Computed values

compound, system, functional, remark, length of the new carbon–gallium bond in the reaction product [Å], length of the new aluminum–phosphorus bond in the reaction product [Å]
otherwise adsorbate-free GaP(110), "reaction Al(CH3)2* → AlCH3* + CH3* (decomposition of an adsorbed fragment; the group's CH3 moves to a surface Ga atom that is bonded to its site, and its Al atom bonds to a surface P atom that is two bonds from its site) at two bonded surface atoms (Ga-CH3 and P-Al(CH3)2), 1.25 nm² supercell", r2SCAN+rVV10, the surface rearranged as it relaxed, 1.97, 2.39